Computed values

At the transition-state theory on r2SCAN+rVV10 level, HfCl4 adsorbed on a full inhibitor layer of benzoic acid (bound by PhCOOH → C7H5O2* + ½ H2; 5.4 per nm²) on clean copper (111) surface (1.48 nm² cell, gas at 10 Pa) (remark: not checked against measurements; with estimated vibrations) shows a lg θ_eq for molecular adsorption at 250 °C, with no reactions considered of -9.7.

According to transition-state theory on optB88-vdW//r2SCAN+rVV10, MoF6 adsorbed on Ru(0001) at full monolayer H* coverage on fcc sites (1.01 nm² cell, gas at 10 Pa) (remark: not checked against measurements; a structure isn't fully relaxed; another reaction may be faster) has a lg θ_eq for molecular adsorption at 250 °C, with no reactions considered of -5.8.